Computed values

Task: estimate the r²SCAN result for AuCu2Rh [P4/mmm, no. 123].
Answer: optical absorption per unit volume of a small spherical particle in water between 400 and 700 nm 16 μm²/μm³ and optical absorption per unit volume of a small spherical particle in water between 700 and 1350 nm 3.7 μm²/μm³

Task: estimate the r²SCAN result for Sr3Mg4Pd4 [Immm].
Answer: optical absorption per unit volume of a small spherical particle in water between 400 and 700 nm 30 μm²/μm³ and optical absorption per unit volume of a small spherical particle in water between 700 and 1350 nm 4.9 μm²/μm³

Task: estimate the r²SCAN result for GaTa5 [Cmmm, no. 65].
Answer: optical absorption per unit volume of a small spherical particle in water between 400 and 700 nm 13 μm²/μm³ and optical absorption per unit volume of a small spherical particle in water between 700 and 1350 nm 4.8 μm²/μm³

Q: What does r²SCAN give for AlIr2Sr2 [C2/c, no. 15]?
A: The optical absorption per unit volume of a small spherical particle in water between 400 and 700 nm is 15 μm²/μm³ and the optical absorption per unit volume of a small spherical particle in water between 700 and 1350 nm is 6.1 μm²/μm³.

Task: estimate the r²SCAN result for Cr2NdSi2 [I4/mmm, no. 139].
Answer: optical absorption per unit volume of a small spherical particle in water between 400 and 700 nm 12 μm²/μm³ and optical absorption per unit volume of a small spherical particle in water between 700 and 1350 nm 5.4 μm²/μm³

Task: estimate the r²SCAN result for ZnCoMn [I4mm, no. 107].
Answer: optical absorption per unit volume of a small spherical particle in water between 400 and 700 nm 13 μm²/μm³ and optical absorption per unit volume of a small spherical particle in water between 700 and 1350 nm 8.6 μm²/μm³

Task: estimate the r²SCAN result for Pd5Mg6As [Immm, no. 71].
Answer: optical absorption per unit volume of a small spherical particle in water between 400 and 700 nm 21 μm²/μm³ and optical absorption per unit volume of a small spherical particle in water between 700 and 1350 nm 4.2 μm²/μm³

Task: estimate the r²SCAN result for Ga2AgLa4 [R-3m, no. 166].
Answer: optical absorption per unit volume of a small spherical particle in water between 400 and 700 nm 17 μm²/μm³ and optical absorption per unit volume of a small spherical particle in water between 700 and 1350 nm 5.4 μm²/μm³

Q: What does r²SCAN give for Cr4TaSc [F-43m, no. 216]?
A: The optical absorption per unit volume of a small spherical particle in water between 400 and 700 nm is 9.9 μm²/μm³ and the optical absorption per unit volume of a small spherical particle in water between 700 and 1350 nm is 2.3 μm²/μm³.

Q: What does r²SCAN give for AgCuLa4 [P4/mmm, no. 123]?
A: The optical absorption per unit volume of a small spherical particle in water between 400 and 700 nm is 21 μm²/μm³ and the optical absorption per unit volume of a small spherical particle in water between 700 and 1350 nm is 4.9 μm²/μm³.

Q: What does r²SCAN give for CuTiGe2 [P4/nmm, no. 129]?
A: The optical absorption per unit volume of a small spherical particle in water between 400 and 700 nm is 11 μm²/μm³ and the optical absorption per unit volume of a small spherical particle in water between 700 and 1350 nm is 4.0 μm²/μm³.

Q: What does r2SCAN+U give for Pt2Co2O7 [Fd-3m, no. 227]?
A: The optical absorption per unit volume of a small spherical particle in water between 400 and 700 nm is 6.5 μm²/μm³ and the optical absorption per unit volume of a small spherical particle in water between 700 and 1350 nm is 15 μm²/μm³.